Compound; Case; Theory; Remark; Initial-state chemical shift of the O 1s binding energy from its mean in the defect-free film [eV]; Initial-state contribution to the O 1s binding energy shift, referenced to the same atom with no defect present [eV]
amorphous Ga-Zn oxide (Ga:Zn = 2:1); "O atom (bonded to 2 Ga and 1 Zn; 2.34 Å from the defect) at interstitial H (charge -1; as a hydroxyl; nearest metals Ga at 2.4 Å, Ga at 2.6 Å, Ga at 2.9 Å, Zn at 3.0 Å and Ga at 3.1 Å)"; r2SCAN; "not checked against measurements; a learned potential made the glass; metals trap two of the electrons; without the cell's charged background, about 0.2 eV higher per unit of positive charge; with the core hole its sign may differ"; -0.08; -0.65